Simulation summary

Sc3CoGa3Ge2 (space group P31m), Cu substituting for Ge, 1 in 6 by r2SCAN-L (remark: doubtful: it includes the strain energy of another functional's geometry) → substitution energy E$_{sub}$ 0.39 eV
corundum-type In$_{2}$O$_{3}$(0001) surface, 4.9 Å slab by HLE17 → IP 6.90 eV [experiment: In2O3 (Ia-3): ionisation energy 8.15 eV]
In$_{2}$GaN$_{3}$ (space group R3), neutral V$_{Ga}$ (site 2 of 2), periodic cell with 24 atoms by vdW-DF-cx (remark: doubtful: the moment doesn't fit the electron count, so bands are partly filled on this k-mesh) → cell spin magnetic moment 2.75 Bohr magnetons, maximum local spin moment 0.736 Bohr magnetons
Ga$_{2}$SeS (space group R3m), sheet, number of layers: 2 by rev-vdW-DF2 (remark: doubtful) → IP 5.65 eV
MgAl$_{2}$B$_{6}$(10$\bar{1}$0) surface (space group P6/mmm), 4.5 Å slab by r²SCAN → average nearest-neighbor distance ⟨d$_{NN}$⟩ 1.923 angstrom, slab thickness d between the centres of the outermost atoms 3.193 angstrom, shortest interatomic contact 1.681 angstrom
La6AlSb2 (space group P-62m) by PBEsol (remark: without LO-TO splitting) → highest Γ-point phonon frequency 297 cm^-1
NaIn$_{2}$I$_{3}$(001) surface (space group Immm), 14.3 Å slab by GW (G₀W₀@PBEsol) → calculated lowest direct band-gap energy E$_{dir}$ 3.294 eV
Ti$_{3}$Ir$_{2}$CuGaAl$_{2}$ (space group Amm2) by PBEsol → average volume per atom 14.6 Å3/atom
NiSiSe (space group Pca2$_{1}$) by PET-OMat-S (machine-learned potential) → average volume per atom 15.5 Å3/atom
Sc2AgGa2 (space group C2/m), (010) surface, 4.2 Å film by rMS-RPBEl (remark: doubtful: it includes the strain energy of another functional's geometry) → surface energy per unit area 1.36 J/m^2
Ti$_{5}$Ge(100) surface (space group Cmmm), 5.8 Å slab by TM → work function 3.97 eV
YHfGe (space group P4/nmm), Ti$_{Hf}$, substitution level 1/8 by AM05 (remark: doubtful: it includes the strain energy of another functional's geometry) → substitution energy E$_{sub}$ -0.09 eV
Ba$_{2}$TiSnO$_{6}$ (space group Fm$\bar{3}$m), neutral Ti$_{i}$, periodic cell with 40 atoms by MGGAC → cell spin magnetic moment 1.995 Bohr magnetons, maximum local spin moment 1.053 Bohr magnetons
BaSrGe$_{3}$(001) surface (space group Cmcm), 6.3 Å slab by rev-vdW-DF2 (remark: doubtful: it includes the strain energy of another functional's geometry) → surface energy per unit area 0.65 J/m^2
V$_{5}$RuFe$_{4}$(110) surface (space group P4/mmm), 8.1 Å slab by r²SCAN (remark: doubtful) → surface energy per unit area 2.48 J/m^2
SrCu$_{3}$O$_{4}$ (space group Cmmm), neutral Cu$_{i}$, periodic cell with 32 atoms by BEEF-vdW → cell spin magnetic moment 3.047 Bohr magnetons, maximum local spin moment 0.356 Bohr magnetons